DFT results

| Compound | Space group | System | Method | Result |
|---|---|---|---|---|
| BaSe$_{2}$Mo$_{2}$O$_{11}$ | Cmc2$_{1}$ | +0.75% (010) biaxial strain | HSE06@PBE | computed electronic band gap 4.2 eV |
| Mg2GaN | R-3m | - | r2SCAN | compression modulus 68 GPa |